Computed values

Mg₈Rh₅(310) surface [Fd3̄m] was studied in DFT-r2SCAN, where its γ_surf equals 1.33 J m⁻². potassium tetrachromate(110) surface [P2₁/c] (non-spin-polarized) was studied in DFT-r2SCAN, where its γ_surf equals 0.19 J m⁻². Within DFT-r2SCAN, NbO₅Ta(110) surface [I4₁md] is found to have a γ_surf of 1.22 J m⁻². Within DFT-r2SCAN, BaO₄Rb₂Si(111) surface [P2₁3] is found to have a γ_surf of 0.55 J m⁻². Within DFT-r2SCAN, Co₃Mn₂Ni(001) surface [Cmmm] is found to have a γ_surf of 2.31 J m⁻². The (100) surface of PbSn3Nb4O12F4 [P-1] was studied in r²SCAN+rVV10, where its γ_surf equals 0.28 J m⁻². Within r²SCAN+rVV10, AlSiTe(0001) surface [R3̄m] is found to have a γ_surf of 0.12 J m⁻². Within r²SCAN+rVV10, AgCdPt₂(101̄1) surface [R3̄m] is found to have a γ_surf of 1.30 J m⁻². Within DFT-r2SCAN, BiCY₃(130) surface [Cmmm] is found to have a γ_surf of 0.96 J m⁻². Within DFT-r2SCAN, InZr₃(111) surface [Pm3̄n] is found to have a γ_surf of 1.74 J m⁻². Pt₂Sr₃(0001) surface [R3̄] was studied in r²SCAN+rVV10, where its γ_surf equals 0.77 J m⁻². Within r²SCAN+rVV10, the (10-1) surface of In2GeTe6 [C2/c] is found to have a γ_surf of 0.17 J m⁻². Within DFT-r2SCAN, the (001) surface of Li2Ca2ZnGeAs4 [C2/m] is found to have a γ_surf of 0.55 J m⁻². Within DFT-r2SCAN, AlS₃Y(121) surface [Pnma] is found to have a γ_surf of 0.62 J m⁻². N₂O₃Ti₃(023) surface [Cmcm] was studied in DFT-r2SCAN, where its γ_surf equals 1.05 J m⁻². Within DFT-r2SCAN, the (3-1-21) surface of Os4GeSi3 [R3] (remark: may be polar) is found to have a γ_surf of 2.26 J m⁻². Within DFT-r2SCAN, CoFeZr(010) surface [Imma] is found to have a γ_surf of 2.34 J m⁻². Within DFT-r2SCAN, B₉Ru₁₄(0001) surface [P6₃/mmc] is found to have a γ_surf of 2.58 J m⁻². Within r²SCAN+U+rVV10, copper selenate(021) surface [Pnma] is found to have a γ_surf of 0.66 J m⁻². Within DFT-r2SCAN, CaLi₄N₆Si₂Sr₂(111̄) surface [Cm] (remark: may be polar) is found to have a γ_surf of 0.93 J m⁻². The (0001) surface of Hf7Ti2Ge2N8 [P-6m2] was studied in DFT-r2SCAN, where its γ_surf equals 1.20 J m⁻². Within DFT-r2SCAN, CaFNaO₄SiSr(010) surface [Ima2] is found to have a γ_surf of 0.80 J m⁻². Within DFT-r2SCAN, ordered Mg₀.₅Cd₀.₅SnAs₂(001) surface [I4̄] is found to have a γ_surf of 0.70 J m⁻². BaBiBr₂ISr₂(100) surface [P4/mmm] was studied in DFT-r2SCAN, where its γ_surf equals 0.26 J m⁻². Within r²SCAN+rVV10, Os₂Pr(311) surface [Fd3̄m] is found to have a γ_surf of 2.09 J m⁻². The (101) surface of Sr2PtO3 [Pmm2] was studied in r²SCAN+rVV10 (remark: may be polar), where its γ_surf equals 1.12 J m⁻². Within r²SCAN+rVV10, the (132) surface of Zn2InSbTe2 [Imm2] is found to have a γ_surf of 0.48 J m⁻². Within DFT-r2SCAN, the (21-30) surface of ZnAl6SiP8 [P3m1] is found to have a γ_surf of 0.92 J m⁻². Within DFT-r2SCAN, AgHgMgS₄Tl(001) surface [I4̄] is found to have a γ_surf of 0.48 J m⁻². Within DFT-r2SCAN, FeRh₂Sc(111) surface [Fm3̄m] is found to have a γ_surf of 2.13 J m⁻². MgS₄Sb₂(102) surface [Pnma] was studied in DFT-r2SCAN, where its γ_surf equals 0.25 J m⁻². Within DFT-r2SCAN, the (0001) surface of Hf5Ta2C6O2 [R-3m] is found to have a γ_surf of 0.12 J m⁻².